[hybrid DFT (HSE06)] YCuMnGe₂ (space group I4̄m2, #119), -0.75% uniaxial strain parallel to [110]: lowest ω_opt(Γ) (< 0 if imaginary) = 92.45 cm^-1
[r2SCAN50] InGa₅As₃Sb₃ (space group P3m1, #156), (0001) in-plane biaxial strain of +1.6%: calculated lowest direct bandgap = 2.264 eV, strain energy per atom = 6.771 meV/atom, avg. in-plane stress (+ = tension) = 2.537 GPa
[DFT (LDA)] GeSnTeSe (space group Cm) (remark: doubtful: it includes the strain energy of another functional's geometry): heat of formation = -0.21 eV per atom
[PET-OMat-S (machine-learned potential)] Zr₂Cu₃Si (space group R3̄m, #166) (remark: without LO-TO splitting): highest phonon wavenumber at q = 0 (without LO–TO splitting) = 310 cm^-1
[PET-MAD-S 1.6 (machine-learned potential)] CsLiHfBr₄Cl₂ (space group C2, #5): cell volume per atom = 35.4 Å³ per atom
[SCAN] GaB₃As₃Sb (space group P3m1, #156): heat of formation = 0.12 eV per atom
[DFT (r2SCAN)] Sn₂SeS₃ (space group R3̄m, #166): cell volume per atom = 24.6 Å³ per atom
[hybrid DFT (HSE06)] BaPdCdGa (space group R3m, #160), +2% uniaxial strain parallel to [0001] (remark: without LO-TO splitting): highest phonon wavenumber at q = 0 (without LO–TO splitting) = 162 cm^-1
[DFT (LDA)] TaTiVSi₆ (space group Fmm2, #42): electronic density of states near the Fermi level (within about 0.2 eV) = 0.451 states/eV per atom
[DFT-PBEsol] Zr₂LiAu (space group P4/mmm, #123), using the Zr₂PdAu cell parameters: electronic density of states near the Fermi level (within about 0.2 eV) = 1.020 states/eV per atom, average Fermi velocity = 3.901 10⁵ m/s, direction-averaged ω_p = 5.454 eV, in-plane Drude plasma frequency = 5.546 eV, ω_p ∥ c = 5.263 eV, mean ρ_0 × λ over crystal directions = 7.827 10⁻¹⁶ Ω m²
[DFT (r2SCAN)] zinc silicon arsenide (space group R3m, #160), 3 GPa: lowest ω_opt(Γ) (< 0 if imaginary) = 64.24 cm^-1
[hybrid DFT (HSE06)] MgHfN₂ (space group R3̄m, #166): cell volume per atom = 11.2 Å³ per atom
[hybrid DFT (HSE06)] NaAlAsH (space group P6₃mc, #186), 12 GPa: calculated energy band gap = 2.55 eV
[DD-RSH-CAM] Ba₃Sn₂O₇ (space group Cmmm, #65): calculated lowest direct bandgap = 4.931 eV
[DFT (r2SCAN)] B1 calcium selenide: K_0 = 52 GPa; vs lab value: bulk modulus = 49 GPa (NaCl type, mean cation polyhedral modulus, equals crystal's by symmetry)
[TM] Sr₂Pd₂Ag (space group Immm, #71), strained +0.75% in shear between [010] and [100]: electronic density of states near the Fermi level (within about 0.2 eV) = 0.345 states/eV per atom, strain energy per atom = 0.173 meV/atom, shear stress σ_s = 0.300 GPa
[DFT (r2SCAN)] sphalerite zinc telluride: cell parameter a = 6.112 Å, D_calc = 5.613 g/cm^3, mean nearest-neighbour distance = 2.647 Å, closest interatomic contact involving zinc = 2.647 Å; vs lab value: a = 6.104 Å (300 K), density = 5.64 g/cm³ (zincblende)
[DFT (LDA)] K3AgO2 (space group Ibam): heat of formation = -1.25 eV per atom
[DFT-PBEsol] CaSb₂ZrO₆ (space group R3, #146): hole conductivity effective mass (directional harmonic mean) = 4.848 mₑ
[rev-vdW-DF2] Ta₂NbRu (space group Fm3̄m, #225): electronic density of states near the Fermi level (within about 0.2 eV) = 0.656 states/eV per atom, average Fermi velocity = 4.874 10⁵ m/s
[vdW-DF3-opt1] Sc2Rh6B (space group Fm-3m), on the lattice of Ti2Rh6B: calculated energy band gap = 0.00 eV
[DFT (r2SCAN)] C15 TaCo2 (space group Fd-3m) (remark: without LO-TO splitting): highest phonon wavenumber at q = 0 (without LO–TO splitting) = 381 cm^-1
[PET-OMAD-S (machine-learned potential)] WC-type zirconium monosulfide, (101̄0) in-plane biaxial strain of -1%: strain energy per atom = 3.292 meV/atom, avg. in-plane stress (+ = tension) = -3.032 GPa
[DFT (LDA)] ZrTiFeAl₃ (space group R3m, #160): electronic density of states near the Fermi level (within about 0.2 eV) = 1.117 states/eV per atom, DOS spin polarization near E_F = -11.71 %, maximum local spin moment = 1.115 μB